First-principles data

the Boltzmann equation for a metal (r2SCAN, scaled by Ziman's formula, with PBEsol's spin-orbit correction) run on Hf2In5 (P4/mbm) finished: electrical resistivity due to phonon scattering at 77 K in the Ziman approximation, using r2SCAN with any correction for spin-orbit interaction = 6.24 μΩ-cm
the Boltzmann equation for a metal (r2SCAN, scaled by Ziman's formula, with PBEsol's spin-orbit correction) run on CsIr2P2 (I4/mmm) finished: electrical resistivity due to phonon scattering at 77 K in the Ziman approximation, using r2SCAN with any correction for spin-orbit interaction = 3.11 μΩ-cm
the Boltzmann equation for a metal (r2SCAN, scaled by Ziman's formula, with PBEsol's spin-orbit correction) run on ordered Hf0.25Ti0.75N (Cmmm) finished: electrical resistivity due to phonon scattering at 77 K in the Ziman approximation, using r2SCAN with any correction for spin-orbit interaction = 2.25 μΩ-cm
the Boltzmann equation for a metal (r2SCAN, scaled by Ziman's formula, with PBEsol's spin-orbit correction) run on ScIrSi (Pnma) finished: electrical resistivity due to phonon scattering at 77 K in the Ziman approximation, using r2SCAN with any correction for spin-orbit interaction = 11.11 μΩ-cm
the Boltzmann equation for a metal (r2SCAN, scaled by Ziman's formula, with PBEsol's spin-orbit correction) run on La5SiTe4 (I4/m) finished: electrical resistivity due to phonon scattering at 77 K in the Ziman approximation, using r2SCAN with any correction for spin-orbit interaction = 5.69 μΩ-cm
the Boltzmann equation for a metal (r2SCAN, scaled by Ziman's formula, with PBEsol's spin-orbit correction) run on PbSc4Te3 (I4/mmm) finished: electrical resistivity due to phonon scattering at 77 K in the Ziman approximation, using r2SCAN with any correction for spin-orbit interaction = 6.27 μΩ-cm
the Boltzmann equation for a metal (r2SCAN, scaled by Ziman's formula, with PBEsol's spin-orbit correction) run on Pt3TlAs (P4mm) finished: electrical resistivity due to phonon scattering at 77 K in the Ziman approximation, using r2SCAN with any correction for spin-orbit interaction = 4.80 μΩ-cm
the Boltzmann equation for a metal (r2SCAN, scaled by Ziman's formula, with PBEsol's spin-orbit correction) run on NbIrSi (Pnma) finished: electrical resistivity due to phonon scattering at 77 K in the Ziman approximation, using r2SCAN with any correction for spin-orbit interaction = 8.54 μΩ-cm
the Boltzmann equation for a metal (r2SCAN, scaled by Ziman's formula, with PBEsol's spin-orbit correction) run on Sr2PtZn3 (Fmmm) finished: electrical resistivity due to phonon scattering at 77 K in the Ziman approximation, using r2SCAN with any correction for spin-orbit interaction = 4.81 μΩ-cm
the Boltzmann equation for a metal (r2SCAN, scaled by Ziman's formula, with PBEsol's spin-orbit correction) run on PaN (protactinium mononitride) (Fm-3m) finished: electrical resistivity due to phonon scattering at 77 K in the Ziman approximation, using r2SCAN with any correction for spin-orbit interaction = 0.71 μΩ-cm
the Boltzmann equation for a metal (r2SCAN, scaled by Ziman's formula, with PBEsol's spin-orbit correction) run on TaW3 (Fm-3m) finished: electrical resistivity due to phonon scattering at 77 K in the Ziman approximation, using r2SCAN with any correction for spin-orbit interaction = 0.67 μΩ-cm
the Boltzmann equation for a metal (r2SCAN, scaled by Ziman's formula, with PBEsol's spin-orbit correction) run on alpha-pentatantalum trisilicide finished: electrical resistivity due to phonon scattering at 77 K in the Ziman approximation, using r2SCAN with any correction for spin-orbit interaction = 4.73 μΩ-cm